Simulation summary

rutile GeO2 [P42/mnm], Pt on Ge's site, charge +1, spin 1/2, about D2h symmetry, nucleus: Ge with 6 O at 1.85 to 1.92 Å, 2.94 Å from the atom with the most spin, mean of 2 alike by r2SCAN on HSE06 geometries (remark: the isotropic part lacks core polarization) → isotropic ⁷³Ge hyperfine coupling a 2.73 MHz, axial ⁷³Ge hyperfine coupling b (A∥ = a + 2b) -0.03 MHz
Hf₀.₅Zr₀.₅O₂:Al,Ti (antipolar Pbca, Al = 6.25% of cations, Ti = 3.12% of cations, compensating V_O = 1.56% of O sites), fully relaxed Zr₁₅Hf₁₄Al₂TiO₆₃ supercell, one special quasi-random structure by LDA (remark: not checked against measurements) → shortest edge of the pseudocubic cell 4.947 Å, middle edge of the pseudocubic cell 4.983 Å, longest edge of the pseudocubic cell 5.161 Å
SiO₂(101) (α-cristobalite, 4.9 single silanols/nm²), band of the Si-O stretch of O bonded to Hf and Si (mixed with the Hf-O stretch of O bonded to Hf and Si; one mode per cell) at the reacting site before the step O-HfCl3* + glycol → O-HfCl2(OCH2CH2OH)* + HCl (earlier: HfCl4 binds at O-H and loses Cl as HCl), cell area 1.6 nm² by PBEsol → mean length of the stretching bonds 1.629 Å
an extra In atom in amorphous Ru70Ta30, relaxed from the largest voids, mean over sites by r²SCAN (remark: a learned potential made the glass) → Bader charge of In (at the easiest hop's saddle) 0.34 e, Bader volume of In (at the easiest hop's saddle) 15.9 Å³, magnetic moment of In (at the easiest hop's saddle) 0 μB, distance from In to its nearest atom (at the easiest hop's saddle) 2.60 Å